Simulation summary

Task: estimate the HISS result for the rhombohedral Ta2RuNiSi2 (11-20) surface (space group #160) (6.1 Å thick) (remark: doubtful).
Answer: work function Φ 4.4 eV

Task: estimate the optB88-vdW result for Ag substituting for Pt in Sr6RhPt (space group P-31c) (1 in 4).
Answer: D(E) averaged from about 0.4 eV below to about 0.4 eV above EF 0.634 states/eV per atom

Task: estimate the r2SCAN+rVV10 result for orthorhombic ordered Zr0.125Ti0.875N (space group #65).
Answer: D(E) averaged from about 0.4 eV below to about 0.4 eV above EF 0.405 states/eV per atom

Q: What does HSE give for a bismuth dopant on a germanium site (Bi_{Ge}) (site 2 of 3) in trigonal ordered Sn0.5Ge0.5Se (space group #156) (1 of 9 replaced) (remark: doubtful: it includes the strain energy of another functional's geometry)?
A: The energy of substitution is 0.4 eV.

Task: estimate the v2-sregTM result for a neutral N vacancy (next to 4 Nb and 2 Ta) in Ta2NbCN2 (space group Cm) (36-atom cell).
Answer: D(E) averaged from about 0.4 eV below to about 0.4 eV above EF 0.418 states/eV per atom

Task: estimate the TASK result for monoclinic ordered Si0.5Ge0.5O2 (space group #5).
Answer: calculated band gap 6.5 eV

Task: estimate the optB88-vdW result for YNb2Al4 (space group I4/mmm) (remark: doubtful: the average over energy may be far from the value at the Fermi level itself, and can even change the other way).
Answer: D(E) averaged from about 0.4 eV below to about 0.4 eV above EF 0.615 states/eV per atom

Task: estimate the GGA-PBEsol result for In substituting for Sn (next to 2 Ge and 2 Sn) in SnGe3 (space group P-1) (1 in 8).
Answer: lattice parameter a 4.114 Å, b lattice parameter 7.238 Å, lattice constant c 14.53 Å, average bond length at the dopant site (4 nearest neighbors) 2.686 Å and relative change in mean atomic volume -0.382 %

Q: What does v2-sregTM give for monoclinic Zr3Ga7 (space group #12)?
A: The D(E) averaged from about 0.2 eV below to about 0.2 eV above EF is 0.377 states/eV per atom.

Task: estimate the HSE result for a scandium dopant on an indium site (Sc_{In}) (4-fold site) in tetragonal indium(II) telluride (space group #140) (1 of 16 replaced).
Answer: calculated E_gap (HOMO-LUMO) 0.057 eV

Task: estimate the GGA-PBEsol result for neutral tantalum on the tellurium site (Ta_{Te}) (next to 3 Cu and 1 Ta) in tetragonal Cu6TaVTe8 (space group #115) (32-atom simulation cell).
Answer: average nearest-neighbor outward relaxation at the defect site -0.177 Å and maximum atomic displacement in the host lattice 0.226 Å

Q: What does r²SCAN give for the (100) surface of Pt4Ag5 (space group I4/mmm) (8.5 Å film)?
A: The nearest-neighbor distance averaged over all atoms is 2.755 Å, the slab thickness between the outermost nuclei is 7.173 Å and the minimum distance between any two atoms is 2.659 Å.

Task: estimate the r²SCAN result for neutral copper on the aluminum site (Cu_{Al}) in monoclinic PtCu2Al (space group #12) (36-atom simulation cell).
Answer: D(E) averaged from about 0.4 eV below to about 0.4 eV above EF 0.294 states/eV per atom

Task: estimate the GGA-PBEsol result for the (10-11) surface of Ta5Nb2Co6 (space group R-3m) (8.4 Å film).
Answer: work function Φ 4.3 eV

Q: What does GGA-PBEsol give for the tetragonal RhCo3 (110) surface (space group #123) (5.4 Å thick)?
A: The magnetic moment per atom is 1.6 Bohr magnetons per atom.

Q: What does evGW@r2SCAN give for a neutral O vacancy (site 1 of 3) in BiTeO3I (space group P21/c) (24-atom cell)?
A: The calculated width of the largest electronic gap close to EF is 3.195 eV and the calculated E_gap (HOMO-LUMO) is 3.195 eV.